First-principles data

With r2SCAN+U, we obtain for MnInF$_{5}$ [C2/c] an energy above the hull (EAH) of 39 meV/atom and a volumetric mass density of 4.25 g cm⁻³.